Computed values

According to DFT (PBEsol), cubic YAlF<sub>6</sub> [Fm-3m] ((001) biaxial strain, ε = +3%) has a mean atomic volume of 16.6 Å3/atom.
According to HISS, orthorhombic TaRuRhCu [Pmmm] has a mean atomic volume of 13.9 Å3/atom.